crystal	symmetry	system	theory	result	observed
Cd2InGaO5	P63/mmc	-	DFT (PBE)	formation energy -1.37 eV/atom	-
MoS₂	-	two-dimensional crystal	DFT (LDA)	work function 5.90 eV	-
AlSe	-	two-dimensional crystal, -0.75% uniaxial strain along a shortest lattice vector	CHGNet 0.3.0+D3(BJ) (machine-learned potential)	energy relative to the unstrained cell 0.147 meV/atom; uniaxial stress, positive in tension -0.199 N/m	-
trigonal SiSSe	P3m1, no. 156	on the lattice of GeSSe	PBE+D3(BJ)	elastic constant C33 24.40 GPa; elastic constant C44 13.37 GPa	-
trigonal WReS₃Se	P3m1, no. 156	-	PBE+D3(BJ)	density 8.421 g/cm³; mean distance to the nearest neighbour 2.420 Å; lattice constant a 3.211 Å; lattice constant c 12.04 Å; mean distance from the W site to its 6 nearest neighbours 2.472 Å	-
tetragonal YCu₄Al₈	I4/mmm, no. 139	-	SevenNet-l3i5 (machine-learned potential)	volume 15.3 Å³/atom	-
monoclinic Sc₄HfGeSi₂O₁₄	Cm, no. 8	-	DFT (PBEsol)	computed band gap 4.42 eV	-
BiTaCl8	P2	-	PBE+D3(BJ)	lowest optical phonon at the zone centre (negative if imaginary) 28.59 cm⁻¹	-
antimonselite (Sb₂Se₃)	-	+3% biaxial strain in the (100) plane, other dimensions held	r²SCAN+D3(BJ)	computed smallest direct gap 1.133 eV	unstrained Sb2Se3 (orthorhombic, Pnma): smallest direct gap 1.17 eV (298 K)
stannite Cu₂HgSnSe₄	-	-	rSCAN	formation energy -0.33 eV/atom	-
rhombohedral TaNb₅N₆	R32, no. 155	at 9 GPa	PET-OMat-S (machine-learned potential)	volume 10.8 Å³/atom	-
trigonal HfNbTiO₆	P3m1, no. 156	-	DFT (LDA)	density 7.856 g/cm³; mean distance to the nearest neighbour 2.074 Å; lattice constant a 3.483 Å; lattice constant c 8.353 Å; mean distance from the Nb site to its 8 nearest neighbours 2.103 Å	-